Relaxed structures from a DFT study of Al on Mg's site next to a vacancy of Mg in MgO (Fm-3m)

They can include metastable forms and reference structures, such as a clean host or a free molecule. Learned potentials proposed many of the starting structures, and made any amorphous part.

A periodic cell (AlMg78O80, charge -1), relaxed in DD-r2SCAN (33.3% exact exchange):
159
Lattice="4.1658 8.3316 -8.3316 8.3316 8.3316 4.1658 8.3316 -8.3316 4.1658" pbc="T T T"
Mg 4.172 6.255 -6.258
O 6.246 6.258 -6.256
O 8.329 4.171 -6.249
Mg 6.247 8.332 -6.235
O 8.334 8.336 -6.243
O 8.327 2.086 -4.163
Mg 10.406 2.076 -4.174
O 2.082 4.159 -4.156
Mg 4.158 4.156 -4.158
O 6.244 4.165 -4.168
Mg 8.327 4.166 -4.167
O 10.424 4.15 -4.167
O 4.165 6.249 -4.165
Mg 6.248 6.246 -4.167
O 8.329 6.245 -4.17
Mg 10.412 6.243 -4.168
O 6.245 8.343 -4.172
Mg 8.332 8.33 -4.167
O 10.416 8.331 -4.177
O 8.32 10.417 -4.178
Mg 10.414 10.419 -4.169
O 10.415 12.5 -4.168
O 14.579 2.101 -2.178
Mg 6.266 -0.005 -2.086
O 8.339 0.001 -2.08
Mg 10.424 -0.003 -2.092
O 12.49 0.004 -2.076
Mg 4.12 2.015 -2.087
O 6.254 2.096 -2.071
Mg 8.333 2.088 -2.084
O 10.427 2.082 -2.099
Mg 12.5 2.078 -2.083
O 4.17 4.174 -2.078
Mg 6.242 4.161 -2.082
O 8.331 4.166 -2.084
Mg 10.417 4.176 -2.074
O 12.5 4.162 -2.087
Mg 14.576 4.166 -2.08
O 6.248 6.248 -2.083
O 10.415 6.235 -2.104
O 14.579 6.237 -2.091
Mg 16.661 6.243 -2.08
Mg 8.341 6.257 -2.073
Mg 12.484 6.257 -2.071
Mg 6.26 8.331 -2.071
O 8.319 8.332 -2.101
Mg 10.414 8.33 -2.098
O 12.51 8.33 -2.1
Mg 14.568 8.333 -2.071
O 16.655 8.33 -2.085
Mg 8.343 10.404 -2.07
O 10.412 10.425 -2.102
Mg 12.485 10.406 -2.075
O 14.574 10.415 -2.077
Mg 16.656 10.42 -2.082
Mg 10.417 12.485 -2.076
O 12.495 12.498 -2.081
Mg 14.575 12.505 -2.093
O 2.082 2.196 -1.936
Mg 4.119 -0.005 -0.068
Al 2.082 2.021 -0.061
O 10.413 8.335 -0.13
Mg 6.239 -2.077 -0.011
O 8.336 -2.083 0.002
Mg 10.416 -2.088 -0.003
O 6.255 0.011 0.014
Mg 8.333 -0.001 0
O 10.415 -0.002 0.001
Mg 12.496 -0.002 -0.001
O 4.04 2.085 0.001
Mg 6.257 2.077 -0.009
O 8.337 2.08 -0.003
Mg 10.418 2.084 -0.005
O 12.51 2.08 -0.008
Mg 14.582 2.088 0.014
O 10.416 4.146 -0.014
Mg 4.163 4.165 -0.006
O 6.236 4.153 -0.001
Mg 8.342 4.175 0.008
Mg 12.487 4.177 0.01
O 14.581 4.157 -0.008
Mg 16.666 4.167 0.002
O 8.328 6.245 -0.001
O 12.499 6.246 -0.001
O 16.663 6.246 0
Mg 6.257 6.255 0.009
Mg 14.57 6.256 0.011
Mg 18.756 6.255 -0.01
O 14.595 8.331 -0.011
Mg 16.66 8.331 0
O 18.739 8.343 0.013
O 12.482 10.415 0.014
Mg 14.567 10.406 0.008
O 2.081 0.147 0.113
Mg 10.414 6.314 0.067
Mg 8.394 8.326 0.066
Mg 12.433 8.327 0.065
Mg 10.413 10.341 0.063
Mg 6.252 -4.172 2.078
O 8.325 -4.158 2.088
Mg 10.414 -4.152 2.084
Mg 4.156 -2.075 2.072
O 6.245 -2.084 2.081
Mg 8.325 -2.085 2.079
O 10.414 -2.087 2.094
Mg 12.504 -2.085 2.083
Mg 6.237 -0.002 2.074
O 8.333 -0.002 2.083
Mg 10.415 0.001 2.083
O 12.496 -0.002 2.079
Mg 4.161 2.077 2.081
O 6.233 2.082 2.067
Mg 8.329 2.084 2.08
O 10.417 2.073 2.08
Mg 12.504 2.084 2.088
O 14.586 2.082 2.087
O 8.317 4.148 2.081
O 12.511 4.148 2.083
O 4.161 4.159 2.079
Mg 6.255 4.175 2.081
Mg 10.414 4.151 2.082
Mg 14.574 4.172 2.089
O 16.665 4.159 2.086
O 10.414 6.117 2.087
O 6.229 6.235 2.082
O 14.598 6.234 2.085
Mg 16.666 6.241 2.083
O 18.748 6.244 2.082
Mg 8.394 6.312 2.078
Mg 12.434 6.312 2.079
O 8.192 8.334 2.087
O 12.635 8.334 2.087
Mg 10.413 6.309 4.092
Mg 8.376 8.326 4.098
O 8.455 -6.247 4.168
O 10.413 -4.26 4.184
Mg 8.333 -4.166 4.161
O 8.342 -2.092 4.162
Mg 10.412 -2.075 4.172
O 12.482 -2.092 4.166
Mg 8.332 0.001 4.166
O 10.416 -0.001 4.163
Mg 12.496 0.001 4.166
O 14.56 -0.001 4.154
O 8.328 2.08 4.159
Mg 10.411 2.084 4.172
O 12.496 2.081 4.17
Mg 14.587 2.074 4.177
O 16.675 2.082 4.182
O 10.413 4.15 4.178
Mg 8.341 4.174 4.156
Mg 12.486 4.174 4.156
O 14.579 4.165 4.169
Mg 16.668 4.156 4.176
O 8.343 6.262 4.166
O 12.484 6.262 4.166
Mg 14.561 -0.004 6.245
Mg 16.707 2.015 6.245
O 14.572 2.096 6.262

A periodic cell (AlMg78O80, charge -1), relaxed in r2SCAN:
159
Lattice="4.2038 8.4076 -8.4076 8.4076 8.4076 4.2038 8.4076 -8.4076 4.2038" pbc="T T T"
O 8.404 4.209 -6.306
Mg 4.21 6.312 -6.315
O 6.303 6.315 -6.313
Mg 6.304 8.408 -6.292
O 8.41 8.412 -6.299
O 8.403 2.105 -4.201
Mg 10.499 2.095 -4.212
O 2.101 4.196 -4.194
Mg 4.196 4.194 -4.196
O 6.301 4.203 -4.206
Mg 8.403 4.205 -4.205
O 10.52 4.188 -4.205
O 4.203 6.306 -4.203
Mg 6.305 6.303 -4.205
O 8.405 6.302 -4.208
Mg 10.507 6.3 -4.207
O 6.302 8.419 -4.21
Mg 8.408 8.406 -4.205
O 10.511 8.407 -4.215
O 8.396 10.512 -4.216
Mg 10.509 10.514 -4.207
O 10.511 12.614 -4.206
O 14.712 2.12 -2.197
Mg 6.323 -0.005 -2.105
O 8.415 0.001 -2.099
Mg 10.519 -0.003 -2.111
O 12.604 0.004 -2.094
Mg 4.157 2.033 -2.106
O 6.311 2.116 -2.089
Mg 8.409 2.107 -2.103
O 10.522 2.101 -2.118
Mg 12.615 2.097 -2.102
O 4.208 4.212 -2.097
Mg 6.299 4.199 -2.101
O 8.407 4.205 -2.103
Mg 10.512 4.214 -2.093
O 12.614 4.2 -2.106
Mg 14.709 4.204 -2.1
O 6.306 6.305 -2.102
Mg 8.417 6.314 -2.092
O 10.51 6.292 -2.123
Mg 12.598 6.314 -2.09
O 14.712 6.295 -2.109
Mg 16.813 6.3 -2.099
Mg 6.318 8.407 -2.09
O 8.395 8.408 -2.121
Mg 10.509 8.406 -2.117
O 12.624 8.406 -2.12
Mg 14.701 8.409 -2.09
O 16.807 8.407 -2.103
Mg 8.419 10.499 -2.089
O 10.508 10.521 -2.121
Mg 12.598 10.5 -2.094
O 14.706 10.51 -2.096
Mg 16.807 10.515 -2.101
Mg 10.513 12.598 -2.095
O 12.609 12.612 -2.1
Mg 14.707 12.62 -2.112
O 2.101 2.216 -1.954
Mg 4.156 -0.005 -0.069
Al 2.101 2.037 -0.064
O 10.508 8.411 -0.132
Mg 6.296 -2.096 -0.011
O 8.412 -2.102 0.002
Mg 10.511 -2.107 -0.003
O 6.312 0.012 0.014
Mg 8.409 -0.001 0
O 10.51 -0.002 0.001
Mg 12.61 -0.002 -0.001
O 4.076 2.103 0.001
Mg 6.316 2.096 -0.009
O 8.414 2.099 -0.003
Mg 10.513 2.103 -0.005
O 12.625 2.099 -0.008
Mg 14.715 2.107 0.015
Mg 4.201 4.204 -0.006
O 6.293 4.19 -0.001
Mg 8.419 4.213 0.008
O 10.512 4.184 -0.014
Mg 12.601 4.215 0.01
O 14.714 4.195 -0.008
Mg 16.818 4.205 0.001
Mg 6.314 6.313 0.009
O 8.404 6.302 -0.001
O 12.613 6.303 -0.001
Mg 14.703 6.313 0.011
O 16.815 6.303 0
Mg 18.927 6.312 -0.011
O 14.728 8.407 -0.011
Mg 16.812 8.407 0
O 18.91 8.419 0.013
O 12.595 10.509 0.015
Mg 14.7 10.501 0.009
O 2.1 0.147 0.114
Mg 10.509 6.372 0.068
Mg 8.471 8.402 0.067
Mg 12.546 8.403 0.067
Mg 10.508 10.435 0.062
Mg 6.309 -4.21 2.097
O 8.401 -4.196 2.107
Mg 10.509 -4.19 2.103
Mg 4.194 -2.094 2.091
O 6.302 -2.103 2.1
Mg 8.401 -2.104 2.098
O 10.509 -2.105 2.113
Mg 12.618 -2.104 2.103
Mg 6.293 -0.002 2.093
O 8.409 -0.002 2.103
Mg 10.51 0.001 2.102
O 12.61 -0.002 2.098
Mg 4.199 2.096 2.1
O 6.29 2.101 2.086
Mg 8.405 2.103 2.099
O 10.513 2.092 2.099
Mg 12.618 2.103 2.107
O 14.72 2.101 2.107
O 4.199 4.197 2.098
Mg 6.312 4.213 2.1
O 8.392 4.185 2.1
Mg 10.509 4.189 2.101
O 12.626 4.185 2.102
Mg 14.707 4.21 2.108
O 16.818 4.197 2.105
O 10.509 6.173 2.106
O 6.286 6.292 2.101
O 14.732 6.29 2.104
Mg 16.818 6.298 2.102
O 18.919 6.301 2.101
Mg 8.471 6.37 2.097
Mg 12.547 6.37 2.098
O 8.266 8.41 2.105
O 12.75 8.41 2.106
Mg 10.508 6.365 4.129
Mg 8.453 8.402 4.135
O 8.533 -6.304 4.205
O 10.508 -4.297 4.222
Mg 8.409 -4.204 4.198
O 8.418 -2.111 4.2
Mg 10.507 -2.093 4.21
O 12.596 -2.111 4.204
Mg 8.408 0.001 4.204
O 10.511 -0.001 4.202
Mg 12.61 0.001 4.204
O 14.693 -0.001 4.192
O 8.404 2.099 4.197
Mg 10.506 2.103 4.21
O 12.61 2.1 4.208
Mg 14.72 2.093 4.216
O 16.828 2.101 4.22
Mg 8.417 4.211 4.194
O 10.508 4.187 4.216
Mg 12.6 4.212 4.194
O 14.712 4.203 4.208
Mg 16.82 4.194 4.214
O 8.42 6.319 4.203
O 12.597 6.319 4.203
Mg 14.694 -0.004 6.302
Mg 16.86 2.033 6.302
O 14.704 2.115 6.319

A periodic cell (AlMg78O80, charge +1, net moment 2 μB), relaxed in HSEsol:
159
Lattice="4.1752 8.3503 -8.3503 8.3503 8.3503 4.1752 8.3503 -8.3503 4.1752" pbc="T T T"
Mg 4.178 6.269 -6.261
O 6.264 6.272 -6.27
Mg 6.281 8.351 -6.266
Mg 8.404 10.433 -6.231
O 10.439 12.544 -4.281
O 8.354 2.087 -4.189
Mg 10.416 2.09 -4.175
O 12.494 2.087 -4.167
O 2.097 4.173 -4.164
Mg 4.186 4.178 -4.173
O 6.257 4.186 -4.188
Mg 8.334 4.178 -4.177
O 10.425 4.171 -4.164
Mg 12.502 4.185 -4.172
O 4.17 6.269 -4.173
Mg 6.266 6.255 -4.169
O 8.348 6.265 -4.173
Mg 10.431 6.269 -4.182
Mg 8.36 8.347 -4.174
Mg 12.516 8.348 -4.174
O 6.271 8.353 -4.181
O 10.438 8.359 -4.183
O 8.35 10.444 -4.165
O 12.527 10.444 -4.166
Mg 12.521 12.532 -4.166
Mg 10.438 10.438 -4.144
O 6.258 2.094 -2.19
O 8.345 0.005 -2.08
Mg 10.42 0.001 -2.083
O 12.526 0.012 -2.087
O 2.105 2.088 -2.058
Mg 4.229 2.084 -2.124
Mg 8.288 2.084 -2.121
O 10.412 2.088 -2.058
Mg 12.522 2.088 -2.088
O 14.651 2.1 -2.119
O 4.19 4.171 -2.065
O 8.328 4.169 -2.065
Mg 10.415 4.175 -2.084
O 12.522 4.165 -2.085
Mg 14.615 4.175 -2.09
O 14.624 6.243 -2.093
O 6.26 6.259 -2.077
Mg 8.342 6.266 -2.088
O 10.432 6.256 -2.083
Mg 12.522 6.26 -2.088
Mg 16.701 6.274 -2.084
Mg 10.439 8.348 -2.086
O 12.523 8.344 -2.09
Mg 14.609 8.347 -2.091
Mg 6.268 8.351 -2.089
O 8.352 8.353 -2.084
Mg 8.352 10.437 -2.081
Mg 12.526 10.437 -2.087
O 14.611 10.438 -2.098
O 10.438 10.451 -2.091
Mg 10.44 12.532 -2.069
O 12.513 12.533 -2.098
Mg 14.611 12.531 -2.092
Mg 6.26 0.05 -2.035
Mg 6.259 4.121 -2.039
Mg 6.262 -2.12 0.001
O 8.363 -2.106 0.003
Mg 10.435 -2.09 0.005
O 6.262 -0.107 0.006
O 2.104 0.026 0
Mg 4.231 -0.038 -0.004
Mg 8.293 -0.038 -0.002
O 10.419 0.025 0.002
Mg 12.543 -0.011 -0.001
Mg 1.969 2.084 -0.006
O 4.171 2.091 0.002
O 8.351 2.091 0.005
Mg 10.554 2.083 -0.002
O 12.557 2.09 -0.007
Mg 14.633 2.085 0.003
O 10.401 4.146 0.012
Mg 4.225 4.212 -0.004
Mg 8.297 4.212 -0.004
Mg 12.543 4.185 -0.002
O 14.631 4.17 -0.019
Mg 16.706 4.181 0.01
Mg 6.261 6.297 0
O 8.354 6.277 0.008
Mg 10.433 6.269 0
O 12.518 6.252 -0.001
Mg 14.616 6.272 0.008
O 16.703 6.26 -0.003
Mg 18.783 6.267 0.005
Mg 12.534 8.348 0
O 14.61 8.34 -0.014
Mg 16.684 8.349 0.003
O 18.781 8.346 -0.003
Mg 20.86 8.341 0.005
Mg 8.357 8.356 0.001
O 10.441 8.355 0.006
Mg 10.446 10.439 0.002
O 12.515 10.44 -0.015
Mg 14.61 10.438 -0.029
O 6.261 4.279 0.146
Mg 6.263 0.044 2.032
Al 6.263 4.133 2.043
Mg 6.255 -4.176 2.092
O 8.356 -4.184 2.101
Mg 10.449 -4.177 2.094
Mg 4.184 -2.09 2.088
O 6.263 -2.102 2.097
Mg 8.34 -2.091 2.09
O 10.437 -2.087 2.092
Mg 12.53 -2.083 2.088
O 4.193 0.021 2.079
O 8.333 0.019 2.081
Mg 10.423 0.002 2.084
O 12.521 0.01 2.081
Mg 8.299 2.083 2.122
O 10.402 2.1 2.056
Mg 12.542 2.088 2.095
O 14.618 2.087 2.09
O 4.302 4.172 2.082
O 8.223 4.174 2.083
Mg 10.439 4.175 2.084
O 12.523 4.165 2.076
Mg 14.62 4.173 2.086
O 16.717 4.174 2.082
O 6.263 6.163 2.104
O 14.613 6.246 2.079
Mg 8.348 6.276 2.091
O 10.425 6.25 2.086
Mg 12.535 6.26 2.086
Mg 16.689 6.264 2.089
O 18.788 6.26 2.085
O 8.342 8.35 2.097
Mg 10.449 8.352 2.09
O 12.525 8.352 2.094
O 6.264 2.234 2.186
O 10.471 -4.204 4.19
O 8.355 -2.094 4.177
Mg 10.44 -2.082 4.173
O 12.519 -2.073 4.179
O 10.43 0.005 4.168
Mg 12.517 0.006 4.172
O 14.612 0.002 4.188
Mg 10.427 2.087 4.177
O 12.515 2.087 4.166
Mg 14.613 2.09 4.176
O 16.709 2.087 4.183
O 10.419 4.172 4.154
Mg 12.521 4.171 4.172
O 14.616 4.164 4.173
Mg 16.707 4.172 4.182
O 12.512 6.244 4.172
O 8.352 6.269 4.173
Mg 10.441 6.262 4.175
O 12.533 -0.007 6.259
Mg 14.606 0.015 6.268
Mg 12.521 2.09 6.258
O 14.609 2.088 6.261
Mg 16.685 2.09 6.256
O 12.519 4.173 6.256

A periodic cell (AlMg78O80, net moment 1 μB), relaxed in HSEsol:
159
Lattice="4.1752 8.3503 -8.3503 8.3503 8.3503 4.1752 8.3503 -8.3503 4.1752" pbc="T T T"
O 8.346 4.178 -6.26
Mg 4.183 6.27 -6.273
O 6.264 6.272 -6.27
Mg 8.34 6.26 -6.261
Mg 8.346 10.443 -6.253
Mg 6.254 8.35 -6.24
O 8.356 8.356 -6.25
O 8.336 2.084 -4.165
Mg 10.432 2.08 -4.184
O 2.087 4.17 -4.166
Mg 4.167 4.179 -4.178
O 6.256 4.171 -4.171
Mg 8.346 4.174 -4.174
O 10.446 4.158 -4.175
O 4.176 6.265 -4.175
Mg 6.263 6.262 -4.173
O 8.348 6.258 -4.176
Mg 10.435 6.256 -4.177
Mg 8.35 8.349 -4.17
O 10.439 8.35 -4.185
O 6.262 8.363 -4.179
O 8.339 10.442 -4.184
Mg 10.437 10.445 -4.178
O 10.438 12.53 -4.177
O 14.616 2.105 -2.189
Mg 6.375 -0.006 -2.091
O 8.372 0.001 -2.084
Mg 10.459 -0.003 -2.098
O 12.525 0.005 -2.085
Mg 4.123 2.123 -2.092
O 6.225 2.058 -2.075
Mg 8.367 2.098 -2.088
O 10.452 2.088 -2.104
Mg 12.53 2.082 -2.089
O 4.181 4.191 -2.082
Mg 6.258 4.185 -2.086
O 8.341 4.166 -2.087
Mg 10.44 4.184 -2.08
O 12.529 4.171 -2.092
Mg 14.609 4.176 -2.085
O 16.695 4.171 -2.089
O 6.264 6.263 -2.086
Mg 8.359 6.271 -2.076
O 10.439 6.25 -2.104
Mg 12.512 6.26 -2.088
O 14.609 6.257 -2.092
Mg 16.699 6.26 -2.084
Mg 10.431 8.35 -2.109
O 12.539 8.349 -2.109
O 16.684 8.35 -2.08
Mg 6.275 8.351 -2.072
O 8.344 8.351 -2.097
Mg 14.604 8.352 -2.089
Mg 8.361 10.428 -2.073
O 10.437 10.449 -2.102
Mg 12.512 10.441 -2.092
O 14.603 10.434 -2.078
Mg 16.693 10.442 -2.085
Mg 10.441 12.516 -2.082
O 12.525 12.528 -2.087
Mg 14.607 12.534 -2.097
O 2.1 2.196 -1.942
Al 2.087 2.037 -0.052
O 10.455 8.355 -0.116
Mg 6.249 -2.09 -0.002
O 8.345 -2.081 -0.004
Mg 10.442 -2.09 -0.004
Mg 4.124 -0.005 0.033
O 6.227 0.012 -0.028
Mg 8.366 -0.001 0.006
O 10.44 -0.001 0
Mg 12.526 -0.002 0.001
O 4.055 2.086 -0.003
Mg 6.263 2.09 -0.002
O 8.346 2.079 -0.01
Mg 10.444 2.087 -0.005
O 12.541 2.084 -0.009
Mg 14.615 2.091 0.018
Mg 4.172 4.188 0.004
O 6.248 4.16 -0.005
Mg 8.359 4.185 0.009
O 10.44 4.157 -0.012
Mg 12.515 4.174 -0.001
O 14.612 4.17 -0.004
Mg 16.704 4.178 0.002
Mg 6.271 6.274 0.011
O 8.352 6.26 0.001
O 12.528 6.264 0.003
Mg 14.6 6.261 0.002
O 16.691 6.267 0.007
Mg 18.802 6.27 -0.011
Mg 12.467 8.346 -0.038
O 14.59 8.35 0.027
Mg 16.712 8.35 -0.006
O 18.784 8.362 0.012
O 12.509 10.434 0.02
Mg 14.595 10.438 0.001
O 2.102 0.146 0.106
Mg 10.438 6.32 0.058
Mg 8.41 8.346 0.068
Mg 10.435 10.375 0.055
Mg 6.267 -4.184 2.085
O 8.344 -4.169 2.092
Mg 10.428 -4.151 2.087
O 6.256 -2.085 2.082
Mg 8.342 -2.09 2.084
O 10.435 -2.089 2.097
Mg 12.531 -2.082 2.088
Mg 6.253 -0.001 2.091
O 8.341 -0.001 2.078
Mg 10.44 0.001 2.087
O 12.524 -0.001 2.084
O 6.246 2.084 2.068
Mg 8.346 2.09 2.084
O 10.438 2.077 2.083
Mg 12.532 2.082 2.093
O 14.62 2.087 2.095
Mg 6.27 4.189 2.087
O 8.339 4.163 2.084
Mg 10.431 4.151 2.087
O 12.542 4.152 2.088
Mg 14.611 4.167 2.094
O 16.695 4.178 2.091
O 10.457 6.145 2.092
Mg 12.47 6.222 2.084
Mg 16.717 6.25 2.088
O 6.242 6.251 2.088
Mg 8.411 6.329 2.083
O 14.594 6.285 2.09
O 18.793 6.259 2.086
O 8.217 8.353 2.09
O 12.534 8.352 2.089
Mg 10.437 6.315 4.111
Mg 8.398 8.345 4.104
O 8.481 -6.262 4.175
O 10.439 -4.274 4.192
Mg 8.351 -4.177 4.168
O 8.359 -2.097 4.169
Mg 10.434 -2.076 4.179
O 12.508 -2.095 4.177
Mg 8.349 0.002 4.17
O 10.436 0 4.171
Mg 12.524 0.002 4.174
O 14.593 -0.001 4.167
O 8.346 2.086 4.166
Mg 10.433 2.088 4.178
O 12.522 2.084 4.181
Mg 14.62 2.076 4.189
O 16.716 2.088 4.192
Mg 8.359 4.185 4.164
O 10.438 4.161 4.185
Mg 12.514 4.17 4.177
O 14.609 4.178 4.175
Mg 16.704 4.165 4.186
O 8.368 6.277 4.172
O 12.512 6.282 4.17
Mg 14.596 -0.003 6.259
Mg 16.745 2.019 6.258
O 14.604 2.1 6.278

A periodic cell (AlMg78O80, charge -1), relaxed in HSEsol:
159
Lattice="4.1752 8.3503 -8.3503 8.3503 8.3503 4.1752 8.3503 -8.3503 4.1752" pbc="T T T"
O 8.347 4.18 -6.263
Mg 4.181 6.269 -6.272
O 6.26 6.272 -6.27
O 8.353 8.355 -6.257
Mg 6.261 8.35 -6.249
O 8.345 2.091 -4.173
Mg 10.429 2.081 -4.183
O 2.087 4.167 -4.166
Mg 4.168 4.166 -4.168
O 6.258 4.175 -4.178
Mg 8.346 4.176 -4.176
O 10.448 4.16 -4.176
O 4.174 6.263 -4.174
Mg 6.263 6.26 -4.176
O 8.347 6.259 -4.18
Mg 10.436 6.257 -4.178
Mg 8.351 8.348 -4.176
O 10.439 8.349 -4.186
O 6.259 8.362 -4.182
O 8.339 10.44 -4.187
Mg 10.438 10.443 -4.179
O 10.439 12.528 -4.177
O 14.611 2.106 -2.185
Mg 6.28 -0.005 -2.091
O 8.357 0.001 -2.084
Mg 10.447 -0.003 -2.097
O 12.518 0.004 -2.081
Mg 4.129 2.02 -2.092
O 6.267 2.101 -2.075
Mg 8.352 2.093 -2.088
O 10.45 2.087 -2.103
Mg 12.528 2.083 -2.087
O 4.18 4.183 -2.083
Mg 6.256 4.17 -2.087
O 8.35 4.176 -2.089
Mg 10.44 4.186 -2.079
O 12.528 4.171 -2.091
Mg 14.609 4.175 -2.085
O 10.438 6.249 -2.108
O 6.263 6.262 -2.088
Mg 8.36 6.271 -2.078
Mg 12.513 6.271 -2.076
O 14.612 6.252 -2.095
Mg 16.699 6.257 -2.084
Mg 6.274 8.35 -2.076
Mg 10.438 8.349 -2.102
O 12.538 8.349 -2.105
O 16.693 8.349 -2.089
O 8.337 8.351 -2.106
Mg 14.601 8.351 -2.076
Mg 8.362 10.427 -2.075
O 10.436 10.449 -2.106
Mg 12.513 10.429 -2.08
O 14.607 10.439 -2.082
Mg 16.693 10.444 -2.087
Mg 10.441 12.513 -2.081
O 12.523 12.527 -2.086
Mg 14.607 12.534 -2.098
O 2.086 2.2 -1.94
Mg 4.128 -0.005 -0.068
Al 2.086 2.028 -0.059
O 10.437 8.354 -0.13
Mg 6.253 -2.082 -0.011
O 8.354 -2.088 0.002
Mg 10.44 -2.093 -0.003
O 6.269 0.011 0.014
Mg 8.352 -0.001 0.001
O 10.438 -0.002 0.001
Mg 12.524 -0.002 -0.001
O 4.05 2.09 0.001
Mg 6.271 2.082 -0.009
O 8.356 2.085 -0.003
Mg 10.442 2.089 -0.005
O 12.539 2.085 -0.008
Mg 14.614 2.093 0.014
Mg 4.173 4.175 -0.006
O 6.25 4.162 -0.001
Mg 8.361 4.185 0.008
O 10.44 4.156 -0.014
Mg 12.515 4.186 0.01
O 14.614 4.166 -0.008
Mg 16.703 4.176 0.002
Mg 6.271 6.269 0.009
O 8.346 6.259 -0.001
O 12.528 6.26 -0.002
Mg 14.603 6.27 0.011
O 16.701 6.26 0
Mg 18.798 6.269 -0.01
O 14.628 8.35 -0.011
Mg 16.698 8.35 0
O 18.781 8.361 0.013
O 12.51 10.438 0.014
Mg 14.6 10.429 0.009
O 2.086 0.147 0.112
Mg 10.437 6.328 0.067
Mg 8.413 8.345 0.065
Mg 12.461 8.345 0.065
Mg 10.437 10.364 0.062
Mg 6.266 -4.181 2.083
O 8.344 -4.168 2.093
Mg 10.437 -4.162 2.088
Mg 4.166 -2.08 2.077
O 6.259 -2.089 2.086
Mg 8.343 -2.09 2.084
O 10.438 -2.091 2.099
Mg 12.532 -2.09 2.088
Mg 6.251 -0.002 2.079
O 8.352 -0.002 2.088
Mg 10.438 0.001 2.088
O 12.524 -0.002 2.084
Mg 4.171 2.082 2.086
O 6.248 2.087 2.072
Mg 8.347 2.089 2.085
O 10.441 2.077 2.085
Mg 12.532 2.088 2.093
O 14.619 2.087 2.092
O 4.171 4.168 2.084
Mg 6.269 4.184 2.086
O 8.335 4.157 2.086
Mg 10.438 4.16 2.087
O 12.54 4.158 2.088
Mg 14.607 4.181 2.093
O 16.703 4.168 2.09
O 10.437 6.132 2.092
O 6.243 6.249 2.086
O 14.631 6.247 2.09
Mg 8.413 6.326 2.083
Mg 12.462 6.326 2.084
Mg 16.703 6.255 2.088
O 18.79 6.258 2.087
O 8.21 8.353 2.091
O 12.663 8.353 2.091
Mg 10.437 6.323 4.102
Mg 8.395 8.345 4.107
O 8.473 -6.261 4.177
O 10.437 -4.271 4.194
Mg 8.351 -4.175 4.17
O 8.361 -2.097 4.171
Mg 10.435 -2.079 4.182
O 12.51 -2.097 4.175
Mg 8.351 0.001 4.175
O 10.44 -0.001 4.173
Mg 12.524 0.001 4.175
O 14.594 -0.001 4.163
O 8.347 2.085 4.169
Mg 10.434 2.089 4.181
O 12.524 2.085 4.179
Mg 14.62 2.079 4.187
O 16.712 2.087 4.191
Mg 8.36 4.183 4.165
O 10.436 4.16 4.188
Mg 12.514 4.183 4.166
O 14.612 4.175 4.179
Mg 16.705 4.165 4.185
O 8.362 6.276 4.175
O 12.512 6.276 4.175
Mg 14.593 -0.004 6.259
Mg 16.745 2.02 6.259
O 14.605 2.101 6.276
